DFT results

Calculations on the C PKA in silicon carbide (space group #186) (4H polytype, on one of the polytype's inequivalent sites, bonded to 4 Si, 192-atom cell at 0 K, kicked about 3° off [000-1], 3° from pointing at a bonded neighbour, on a line that passes 0.1 Å from the Si atom 1.9 Å ahead, one trajectory after a recoil of 97.2 eV) with r²SCAN molecular dynamics yield a final N_vac(C) of 1, a final N_vac(Si) of 0.00, a number of displaced atoms remaining (interstitial, off-site or antisite) of 4, a number of atoms that replaced another atom of the same element of 1 and a distance between the initial and final positions of the primary knock-on atom (PKA) of 2.3 Å.